Calculated properties

BaNi5Sn2 in Immm by DFT-r2SCAN => theoretical band-gap energy 0.00 eV
Bi2FeHf4 in I4/mcm by DFT-r2SCAN => ⟨V_Bader⟩(Hf) 17.2 Å³, ⟨V_Bader⟩(Fe) 18.0 Å³, ⟨V_Bader⟩(Bi) 35.7 Å³
MnTeO2 in R-3m by r²SCAN+U => minimum tellurium–oxygen bond distance d_min 2.09 Å, minimum manganese–oxygen bond distance d_min 2.17 Å
RbBiBe2F8 in R32 by DFT-r2SCAN => in-plane (ab) hole effective mass 16 m₀, c-axis hole mass mh,c 6.4 m₀
CaScO(BO3) in Pnma by DFT-r2SCAN => occupation n_3d per Sc atom 1.2, DOS-weighted average of E − E_VBM over occupied Sc 3d states -2.44 eV, occupation n_2p per B atom 1.0, DOS-weighted average of E − E_VBM over occupied B 2p states -4.31 eV, occupation n_2p per O atom 5.1, DOS-weighted average of E − E_VBM over occupied O 2p states -2.36 eV
RbSb2Cl7 in P-1 by r²SCAN+rVV10 => DOS-weighted average of E − E_VBM over occupied Cl 3p states -1.97 eV
Al2Ga8Zn in C2/m by DFT-r2SCAN => shear modulus G 8.1 GPa, Young's modulus 23.3 GPa, Poisson ratio 0.44, mass density 5.77 g cm⁻³, bulk modulus under hydrostatic loading 60.0 GPa, AU 2.9
SnCoU in P-62m by DFT-r2SCAN => C11 170 GPa, C12 64.4 GPa, C13 81.7 GPa, C33 185 GPa, C44 69.0 GPa